[GGA-PBEsol] Mg3SSe2 (P3m1): electron effective mass = 0.21 m₀
[MACE-MPA-0+D3(BJ) (machine-learned potential)] AgAcOTe (P4/nmm, #129): mean atomic volume = 22.1 A^3/atom
[PET-OMAD-S (machine-learned potential)] Al₃Ga₄P₃Sb₄ (R3m, #160): ΔE_f = -0.20 eV per atom
[GGA-PBEsol] Hf4GaAlN2 (P-6m2), on the lattice of Ti4GaAlN2: electronic DOS in a window of about ±0.2 eV centered on the Fermi energy = 0.292 states/eV per atom